Computed values

We ran r2SCAN on HSE06 geometries on an oxygen vacancy defect neighboring lithium substituting for gallium (VO–LiGa) in β-Ga2O3 in C2/m, no. 12 (charge +1, spin 1/2, on the Ga site with 4 O at a mean 1.84 Å and the O site with 3 Ga at a mean 1.91 Å, about C1 symmetry, nucleus: Ga with 4 O at 1.83 to 1.89 Å, 1.89 Å from the atom with the most spin) (remark: the isotropic part lacks core polarization; in a test radical the isotropic part was over 25% off the all-electron value) and found that its gallium-69 contact hyperfine constant is -76.7 MHz and its anisotropic part (A∥ − a_iso)/2 of the ⁶⁹Ga hyperfine interaction is 1.46 MHz.
We ran PBEsol on HSE06 geometries on manganese substituting for gallium neighboring cadmium substituting for gallium (MnGa–CdGa) in hexagonal GaN (charge -1, spin 2, about Cs symmetry, nucleus: Ga with 4 N at 1.94 to 1.95 Å, 3.2 Å from the atom with the most spin, mean of 2 alike) (remark: the isotropic part lacks core polarization) and found that its gallium-69 contact hyperfine constant is 17.7 MHz and its anisotropic part (A∥ − a_iso)/2 of the ⁶⁹Ga hyperfine interaction is 0.87 MHz.
We ran DD-PBE0 on HSE06 geometries on Au on Ga's site in zinc-blende GaP in F-43m (charge +1, spin 3/2, about Td symmetry, nucleus: Ga with 4 P at 2.36 Å, 7.7 Å from the atom with the most spin, mean of 12 alike) (remark: the ground state is unsure; the isotropic part lacks core polarization) and found that its gallium-69 contact hyperfine constant is 0.98 MHz and its anisotropic part (A∥ − a_iso)/2 of the ⁶⁹Ga hyperfine interaction is 0.61 MHz.